We ran r2SCAN molecular dynamics on the recoil ejection of Zr from the surface of uncovered ZrN(100) substrate (T = 0 K, cell area A = 0.84 nm², outward recoil ⊥ surface, Zr bound to 5 substrate N atoms, height −0.14 Å relative to the topmost atom) (remark: not checked against measurements; the free atom's calculated spin isn't the real one's) and found that its outward kinetic energy left to the Zr once it has escaped (estimated after a recoil of 10.39 eV) is 0.40 eV and its outward kinetic energy left to the Zr once it has escaped (estimated after a recoil of 13.89 eV) is 3.94 eV.